First-principles data

DFT-r2SCAN predicts that In2Al3As3Sb2 in Imm2 has an E_form of -0.4 eV atom⁻¹.